First-principles data

According to r2SCAN+rVV10, a germanium-for-antimony substitution (GeSb) in BiSbTe3 (P2/m, monoclinic) (chemically ordered alloy) has a Bader charge of the Ge atom (defect charge -1) of 0.43 e.